r²SCAN+rVV10 predicts that lead chloroiodide (PbICl) (Pnma) has a field gradient Vzz (Cl) of -2.99 ×10²¹ V/m², a field gradient's asymmetry (Cl) of 0.75, a quadrupole coupling size (Cl) of 5.91 MHz and a highest NQR line (Cl) of 3.22 MHz.

r2SCAN predicts that LaPt4Sn (F-43m) has a field gradient Vzz (La) of 0.00 ×10²¹ V/m² and a field gradient Vzz (Sn) of 0.00 ×10²¹ V/m².

r2SCAN predicts that Ca2FeZnN (P4/mmm) has a field gradient Vzz (Ca) of -4.65 ×10²¹ V/m², a field gradient's asymmetry (Ca) of 0.28, a quadrupole coupling size (Ca) of 4.58 MHz, a highest NQR line (Ca) of 0.974 MHz, a field gradient Vzz (Fe) of -8.50 ×10²¹ V/m² and a field gradient's asymmetry (Fe) of 0.00.

r²SCAN+U gives Na2CaPuF8 (I-4m2) a field gradient Vzz (Ca) of 0.52 ×10²¹ V/m², a field gradient's asymmetry (Ca) of 0.51, a quadrupole coupling size (Ca) of 0.514 MHz, a highest NQR line (Ca) of 0.107 MHz, a field gradient Vzz (F) of 4.60 ×10²¹ V/m² and a field gradient's asymmetry (F) of 0.15.

r2SCAN predicts that Fe3ZnSb12 (R-3) has a field gradient Vzz (Fe) of -4.62 ×10²¹ V/m², a field gradient's asymmetry (Fe) of 0.66, a field gradient Vzz (Zn) of 0.30 ×10²¹ V/m², a field gradient's asymmetry (Zn) of 0.00, a quadrupole coupling size (Zn) of 0.882 MHz and a highest NQR line (Zn) of 0.264 MHz.

r2SCAN gives AcGeIrO6 (P-31c) a field gradient Vzz (Ac) of -22.8 ×10²¹ V/m², a field gradient's asymmetry (Ac) of 0.00, a field gradient Vzz (Ge) of 1.44 ×10²¹ V/m², a field gradient's asymmetry (Ge) of 0.00, a quadrupole coupling size (Ge) of 6.85 MHz and a highest NQR line (Ge) of 1.14 MHz.

r2SCAN gives Ba7Ti2Ta4O21 (R-3m) a field gradient Vzz (Ti) of 2.86 ×10²¹ V/m², a field gradient's asymmetry (Ti) of 0.00, a quadrupole coupling size (Ti) of 17.1 MHz and a highest NQR line (Ti) of 3.66 MHz.

r²SCAN+rVV10 gives TlCeSe2 (R-3m) a field gradient Vzz (Tl) of -4.62 ×10²¹ V/m², a field gradient's asymmetry (Tl) of 0.00, a field gradient Vzz (Se) of 2.64 ×10²¹ V/m² and a field gradient's asymmetry (Se) of 0.01.

r2SCAN predicts that La3Ir7Zn2 (R-3m) has a field gradient Vzz (Zn) of -8.46 ×10²¹ V/m², a field gradient's asymmetry (Zn) of 0.00, a quadrupole coupling size (Zn) of 25.0 MHz and a highest NQR line (Zn) of 7.49 MHz.

r2SCAN gives NaPb2IO6 (P21/c) a field gradient Vzz (Na) of 0.52 ×10²¹ V/m², a field gradient's asymmetry (Na) of 0.53, a quadrupole coupling size (Na) of 1.30 MHz, a highest NQR line (Na) of 0.681 MHz, a field gradient Vzz (Pb) of -10.8 ×10²¹ V/m² and a field gradient's asymmetry (Pb) of 0.62.

r2SCAN predicts that Zr5Zn3In (P63/mcm) has a field gradient Vzz (Zn) of 4.92 ×10²¹ V/m², a field gradient's asymmetry (Zn) of 0.63, a quadrupole coupling size (Zn) of 14.5 MHz, a highest NQR line (Zn) of 4.08 MHz, a field gradient Vzz (In) of 4.36 ×10²¹ V/m² and a field gradient's asymmetry (In) of 0.00.

r2SCAN gives Ag3In2(AsO4)3 (C2/c) a field gradient Vzz (In) of -6.94 ×10²¹ V/m², a field gradient's asymmetry (In) of 0.62, a quadrupole coupling size (In) of 130 MHz and a highest NQR line (In) of 20.9 MHz.

r²SCAN+rVV10 gives CdInBr2F (P21/m) a field gradient Vzz (F) of 2.29 ×10²¹ V/m² and a field gradient's asymmetry (F) of 0.52.

r2SCAN gives ScMg4In5 (P4/mmm) a field gradient Vzz (Sc) of 1.90 ×10²¹ V/m², a field gradient's asymmetry (Sc) of 0.00, a quadrupole coupling size (Sc) of 10.1 MHz and a highest NQR line (Sc) of 2.17 MHz.

r²SCAN+rVV10 predicts that Rb2BaCd2Se4 (C2/m) has a field gradient Vzz (Rb) of 0.43 ×10²¹ V/m², a field gradient's asymmetry (Rb) of 0.64, a quadrupole coupling size (Rb) of 1.38 MHz, a highest NQR line (Rb) of 0.736 MHz, a field gradient Vzz (Ba) of 11.3 ×10²¹ V/m² and a field gradient's asymmetry (Ba) of 0.12.

r2SCAN gives Na6H5Cl (C2/m) a field gradient Vzz (Cl) of -0.24 ×10²¹ V/m², a field gradient's asymmetry (Cl) of 0.02, a quadrupole coupling size (Cl) of 0.480 MHz and a highest NQR line (Cl) of 0.240 MHz.

r2SCAN gives La2Pd2Si3 (Cmcm) a field gradient Vzz (Pd) of -2.72 ×10²¹ V/m², a field gradient's asymmetry (Pd) of 0.77, a quadrupole coupling size (Pd) of 43.5 MHz and a highest NQR line (Pd) of 11.9 MHz.

r²SCAN+rVV10 predicts that Rb2CuRhBr6 (P-3m1) has a field gradient Vzz (Rb) of 1.96 ×10²¹ V/m², a field gradient's asymmetry (Rb) of 0.00, a quadrupole coupling size (Rb) of 6.31 MHz, a highest NQR line (Rb) of 3.16 MHz, a field gradient Vzz (Cu) of 2.09 ×10²¹ V/m² and a field gradient's asymmetry (Cu) of 0.00.

r²SCAN+rVV10 gives Nb3SeI3Br4 (P3m1) a field gradient Vzz (I) of -27.3 ×10²¹ V/m², a field gradient's asymmetry (I) of 0.89, a quadrupole coupling size (I) of 454 MHz and a highest NQR line (I) of 122 MHz.

r²SCAN+rVV10 gives TlTcH2Cl8 (C2/m) a field gradient Vzz (Tl) of -18.2 ×10²¹ V/m², a field gradient's asymmetry (Tl) of 0.84, a field gradient Vzz (Tc) of -5.46 ×10²¹ V/m², a field gradient's asymmetry (Tc) of 0.19, a quadrupole coupling size (Tc) of 17.0 MHz and a highest NQR line (Tc) of 2.83 MHz.

r2SCAN gives Y2MgSnC (P4/mmm) a field gradient Vzz (Sn) of -4.04 ×10²¹ V/m², a field gradient's asymmetry (Sn) of 0.00, a field gradient Vzz (C) of 1.67 ×10²¹ V/m² and a field gradient's asymmetry (C) of 0.00.

r²SCAN+rVV10 gives BaSrPt2As2 (P-3m1) a field gradient Vzz (Ba) of -8.91 ×10²¹ V/m², a field gradient's asymmetry (Ba) of 0.00, a quadrupole coupling size (Ba) of 50.9 MHz, a highest NQR line (Ba) of 25.4 MHz, a field gradient Vzz (Sr) of -2.53 ×10²¹ V/m² and a field gradient's asymmetry (Sr) of 0.00.

r2SCAN gives CaAu2Zn4 (P42/mnm) a field gradient Vzz (Ca) of -1.29 ×10²¹ V/m², a field gradient's asymmetry (Ca) of 0.46, a quadrupole coupling size (Ca) of 1.27 MHz, a highest NQR line (Ca) of 0.267 MHz, a field gradient Vzz (Zn) of 4.29 ×10²¹ V/m² and a field gradient's asymmetry (Zn) of 0.24.

r2SCAN gives Y2CoNi (P21/m) a field gradient Vzz (Co) of 1.89 ×10²¹ V/m², a field gradient's asymmetry (Co) of 0.33, a quadrupole coupling size (Co) of 19.2 MHz, a highest NQR line (Co) of 4.07 MHz, a field gradient Vzz (Ni) of 1.39 ×10²¹ V/m² and a field gradient's asymmetry (Ni) of 0.84.